Q: What does optB86b-vdW give for a bilayer of WSSe (S-W-Se from the bottom) on MoSe2 sliding from AbA BaB to AbA CbC stacking (site order bottom to top, uppercase = anion, coherently strained layers) (remark: not checked against measurements; sensitive to the choice of valence shells)?
A: The interlayer binding energy for AbA BaB stacking is 25.00 meV/Å^2, the activation barrier E$_{a}$ for lateral sliding from the AbA BaB stacking order is 22.79 meV per unit cell, the energy barrier per unit area for sliding out of AbA BaB stacking is 2.477 meV/Å^2, the barrier to interlayer slip out of AbA CbC stacking is 5.97 meV per unit cell and the maximum lateral restoring force per unit area for interlayer sliding out of AbA BaB stacking is 547 MPa.

Task: estimate the r2SCAN+rVV10 result for a bilayer of H-WSTe (S-W-Te from the bottom) on MoSe2 sliding from AbA BcB to AbA CaC stacking (site order bottom to top, uppercase = anion, coherently strained layers) (remark: not checked against measurements).
Answer: interlayer binding energy (in AbA BcB stacking) 21.97 meV/Å², sliding barrier (out of AbA BcB stacking) 18.77 meV per unit cell, sliding barrier per area (out of AbA BcB stacking) 1.959 meV/Å², activation barrier E$_{a}$ for lateral sliding from the AbA CaC stacking order 13.70 meV per unit cell and peak interlayer shear stress (out of AbA BcB stacking) 497 MPa